DFT results

F-43m InAs containing 6.6×10²⁰ cm⁻³ of Si_As defects (3.7% of As sites), periodic array of neutral dopants, at the undoped r2SCAN+rVV10 lattice, no spin-orbit coupling by TASK on r2SCAN geometries (remark: the same calculation in HSE06 missed its lab check) -> increase in the optical gap ΔEg,opt 0.386 eV, m*_opt (holes) 0.464 m_0, ωp (unscreened) 1.40 eV
pristine (010) facet of Pnma NiSi (smallest lattice constant b), C atom (bonded to 3 H and Si; one of 3 alike) of intact adsorbed SiMe3Cl, coverage 0.89 per nm² by RPBE ΔSCF on r2SCAN+rVV10 geometries (remark: not checked against measurements; the thin slab distorts; the surface is metastable, as it has a lower form; at best metastable, as a reacted form is lower; the hole is probably overscreened in this small cell) -> C 1s core-level shift (CLS) referenced to C with 3 H and one Si as neighbors in the free chlorotrimethylsilane molecule, with the adsorbate-free substrate's work function added -0.97 eV
gas-phase reaction GaH2(OH) → GaH(OH) + H by a collision-limit estimate on ωB97M(2)//PBE0-D3(BJ) (remark: not checked against measurements) -> log₁₀ of the upper-bound high-pressure-limit rate coefficient in s⁻¹ at 200 °C -20.0, log₁₀ of the upper-bound high-pressure-limit rate coefficient in s⁻¹ at 300 °C -13.6, log₁₀ of the upper-bound high-pressure-limit rate coefficient in s⁻¹ at 400 °C -9.1
SiF4 adsorbed on clean cubic TaN(100) (distorted), coverage 0.65 per nm², intact by r2SCAN+rVV10 (remark: partly dissociated, with a bond stretched by over 18%; the thin slab distorts; the surface is metastable, as it has a lower form) -> shortest bond length between an Si atom of the adsorbate and an Ta atom of the surface 2.69 Å, shortest bond length between an F atom of the adsorbate and an Ta atom of the surface 2.10 Å, shortest bond length between an Si atom of the adsorbate and an N atom of the surface 2.20 Å, largest change in Si-F bond length on adsorption 0.288 Å